At the r2SCAN+rVV10 level, C12H13ClN2O4 (P-1) shows an electrons per atom (filled shells, C 2p) of 2.6, a band centre from the valence band top (filled shells, C 2p) of -5.76 eV, an electrons per atom (filled shells, H 1s) of 0.5, a band centre from the valence band top (filled shells, H 1s) of -7.20 eV, an electrons per atom (filled shells, O 2p) of 4.8 and a band centre from the valence band top (filled shells, O 2p) of -5.04 eV.